## Nb₂IrGa₃ (space group P6₃/mmc)
r2SCAN meta-GGA results
plasma frequency: 2.81 eV
rms Fermi velocity: 3.54 ×10⁵ m/s
resistivity times mean free path: 23.5 ×10⁻¹⁶ Ω m²
lowest plasma frequency: 2.60 eV
highest plasma frequency: 3.20 eV
resistivity times mean free path along best axis: 17.5 ×10⁻¹⁶ Ω m²

## CaNi₂Al₃ (space group P6/mmm)
r2SCAN meta-GGA results
plasma frequency: 3.97 eV
rms Fermi velocity: 4.85 ×10⁵ m/s
resistivity times mean free path: 16.5 ×10⁻¹⁶ Ω m²
lowest plasma frequency: 3.18 eV
highest plasma frequency: 5.21 eV
resistivity times mean free path along best axis: 10.9 ×10⁻¹⁶ Ω m²

## CrNi2Ir2 (space group Immm)
r2SCAN meta-GGA results
plasma frequency: 3.91 eV
rms Fermi velocity: 2.48 ×10⁵ m/s
resistivity times mean free path: 8.77 ×10⁻¹⁶ Ω m²
lowest plasma frequency: 3.48 eV
highest plasma frequency: 4.43 eV
resistivity times mean free path along best axis: 7.28 ×10⁻¹⁶ Ω m²

## CaLa₂Pd₄As₄ (space group Pmmm)
r2SCAN meta-GGA results
plasma frequency: 2.31 eV
rms Fermi velocity: 4.39 ×10⁵ m/s
resistivity times mean free path: 46.1 ×10⁻¹⁶ Ω m²
lowest plasma frequency: 2.05 eV
highest plasma frequency: 2.44 eV
resistivity times mean free path along best axis: 35.7 ×10⁻¹⁶ Ω m²

## BaAg4Sb2 (space group P42/mnm)
r2SCAN meta-GGA results
plasma frequency: 2.77 eV
rms Fermi velocity: 5.73 ×10⁵ m/s
resistivity times mean free path: 38.7 ×10⁻¹⁶ Ω m²
lowest plasma frequency: 2.33 eV
highest plasma frequency: 3.48 eV
resistivity times mean free path along best axis: 25.4 ×10⁻¹⁶ Ω m²

## CoIrTe₆ (space group R3̄)
r2SCAN meta-GGA results
plasma frequency: 3.13 eV
rms Fermi velocity: 4.90 ×10⁵ m/s
resistivity times mean free path: 26.2 ×10⁻¹⁶ Ω m²
lowest plasma frequency: 2.85 eV
highest plasma frequency: 3.64 eV
resistivity times mean free path along best axis: 20.4 ×10⁻¹⁶ Ω m²

## NbRuPdPt (space group Pmmm)
r2SCAN meta-GGA results
plasma frequency: 4.66 eV
rms Fermi velocity: 4.17 ×10⁵ m/s
resistivity times mean free path: 10.8 ×10⁻¹⁶ Ω m²
lowest plasma frequency: 4.08 eV
highest plasma frequency: 5.64 eV
resistivity times mean free path along best axis: 6.80 ×10⁻¹⁶ Ω m²

## Ca₆NiAg₂ (space group P2₁/c)
r2SCAN meta-GGA results
plasma frequency: 2.27 eV
rms Fermi velocity: 3.41 ×10⁵ m/s
resistivity times mean free path: 35.3 ×10⁻¹⁶ Ω m²
lowest plasma frequency: 1.95 eV
highest plasma frequency: 2.45 eV
resistivity times mean free path along best axis: 31.4 ×10⁻¹⁶ Ω m²

## Y₂AsO (space group R3̄m)
r2SCAN meta-GGA results
plasma frequency: 4.21 eV
rms Fermi velocity: 6.00 ×10⁵ m/s
resistivity times mean free path: 17.4 ×10⁻¹⁶ Ω m²
lowest plasma frequency: 3.72 eV
highest plasma frequency: 5.04 eV
resistivity times mean free path along best axis: 13.0 ×10⁻¹⁶ Ω m²

## Sc₃Hf₂ZrN₆ (space group C2/m)
r2SCAN meta-GGA results
plasma frequency: 6.26 eV
rms Fermi velocity: 8.74 ×10⁵ m/s
resistivity times mean free path: 11.4 ×10⁻¹⁶ Ω m²
lowest plasma frequency: 6.18 eV
highest plasma frequency: 6.40 eV
resistivity times mean free path along best axis: 10.9 ×10⁻¹⁶ Ω m²

## AgPd₃O₆ (space group Cmmm)
r2SCAN meta-GGA results
plasma frequency: 1.84 eV
rms Fermi velocity: 2.73 ×10⁵ m/s
resistivity times mean free path: 42.1 ×10⁻¹⁶ Ω m²
lowest plasma frequency: 1.48 eV
highest plasma frequency: 2.25 eV
resistivity times mean free path along best axis: 28.3 ×10⁻¹⁶ Ω m²

## YAg₂Al (space group Fm3̄m)
r2SCAN meta-GGA results
plasma frequency: 5.01 eV
rms Fermi velocity: 7.51 ×10⁵ m/s
resistivity times mean free path: 15.3 ×10⁻¹⁶ Ω m²

## Sc₄Co₂Au (space group R3̄m)
r2SCAN meta-GGA results
plasma frequency: 2.99 eV
rms Fermi velocity: 3.55 ×10⁵ m/s
resistivity times mean free path: 20.4 ×10⁻¹⁶ Ω m²
lowest plasma frequency: 2.70 eV
highest plasma frequency: 3.12 eV
resistivity times mean free path along best axis: 18.5 ×10⁻¹⁶ Ω m²

## Ba2Zn3GaGe4 (space group P-4m2)
r2SCAN meta-GGA results
plasma frequency: 4.04 eV
rms Fermi velocity: 8.46 ×10⁵ m/s
resistivity times mean free path: 31.7 ×10⁻¹⁶ Ω m²
lowest plasma frequency: 0.90 eV
highest plasma frequency: 4.91 eV
resistivity times mean free path along best axis: 22.1 ×10⁻¹⁶ Ω m²

## Sc2NiAuC (space group P4/mmm)
r2SCAN meta-GGA results
plasma frequency: 4.47 eV
rms Fermi velocity: 4.31 ×10⁵ m/s
resistivity times mean free path: 11.6 ×10⁻¹⁶ Ω m²
lowest plasma frequency: 4.02 eV
highest plasma frequency: 5.27 eV
resistivity times mean free path along best axis: 9.07 ×10⁻¹⁶ Ω m²

## Cu₅ZnAl (space group Cmcm)
r2SCAN meta-GGA results
plasma frequency: 6.52 eV
rms Fermi velocity: 8.63 ×10⁵ m/s
resistivity times mean free path: 10.3 ×10⁻¹⁶ Ω m²
lowest plasma frequency: 6.41 eV
highest plasma frequency: 6.61 eV
resistivity times mean free path along best axis: 10.0 ×10⁻¹⁶ Ω m²

## Zr₂Sb (space group C2/m)
r2SCAN meta-GGA results
plasma frequency: 3.70 eV
rms Fermi velocity: 4.86 ×10⁵ m/s
resistivity times mean free path: 19.2 ×10⁻¹⁶ Ω m²
lowest plasma frequency: 2.15 eV
highest plasma frequency: 4.32 eV
resistivity times mean free path along best axis: 14.6 ×10⁻¹⁶ Ω m²

## Zr₆TaZn₅ (space group Immm)
r2SCAN meta-GGA results
plasma frequency: 2.58 eV
rms Fermi velocity: 2.22 ×10⁵ m/s
resistivity times mean free path: 17.4 ×10⁻¹⁶ Ω m²
lowest plasma frequency: 2.50 eV
highest plasma frequency: 2.62 eV
resistivity times mean free path along best axis: 16.6 ×10⁻¹⁶ Ω m²

## LaPdSnGe (space group Cmcm)
r2SCAN meta-GGA results
plasma frequency: 4.14 eV
rms Fermi velocity: 6.23 ×10⁵ m/s
resistivity times mean free path: 19.2 ×10⁻¹⁶ Ω m²
lowest plasma frequency: 2.54 eV
highest plasma frequency: 4.82 eV
resistivity times mean free path along best axis: 13.8 ×10⁻¹⁶ Ω m²

## Ni₂Pd₈Al (space group C2/m)
r2SCAN meta-GGA results
plasma frequency: 3.98 eV
rms Fermi velocity: 3.32 ×10⁵ m/s
resistivity times mean free path: 13.9 ×10⁻¹⁶ Ω m²
lowest plasma frequency: 3.75 eV
highest plasma frequency: 4.28 eV
resistivity times mean free path along best axis: 13.6 ×10⁻¹⁶ Ω m²

## Ca3Y3Ni4 (space group Amm2)
r2SCAN meta-GGA results
plasma frequency: 2.24 eV
rms Fermi velocity: 2.39 ×10⁵ m/s
resistivity times mean free path: 27.5 ×10⁻¹⁶ Ω m²
lowest plasma frequency: 2.03 eV
highest plasma frequency: 2.51 eV
resistivity times mean free path along best axis: 25.3 ×10⁻¹⁶ Ω m²

## Ca3Zn2Ga2 (space group Pbcm)
r2SCAN meta-GGA results
plasma frequency: 1.62 eV
rms Fermi velocity: 2.56 ×10⁵ m/s
resistivity times mean free path: 53.0 ×10⁻¹⁶ Ω m²
lowest plasma frequency: 1.33 eV
highest plasma frequency: 1.86 eV
resistivity times mean free path along best axis: 42.7 ×10⁻¹⁶ Ω m²

## Sc6Fe2Bi (space group Immm)
r2SCAN meta-GGA results
plasma frequency: 1.68 eV
rms Fermi velocity: 1.91 ×10⁵ m/s
resistivity times mean free path: 36.8 ×10⁻¹⁶ Ω m²
lowest plasma frequency: 1.28 eV
highest plasma frequency: 2.07 eV
resistivity times mean free path along best axis: 23.9 ×10⁻¹⁶ Ω m²

## CoNi (space group Pmma)
r2SCAN meta-GGA results
plasma frequency: 6.85 eV
rms Fermi velocity: 6.08 ×10⁵ m/s
resistivity times mean free path: 7.94 ×10⁻¹⁶ Ω m²
lowest plasma frequency: 6.28 eV
highest plasma frequency: 7.48 eV
resistivity times mean free path along best axis: 6.72 ×10⁻¹⁶ Ω m²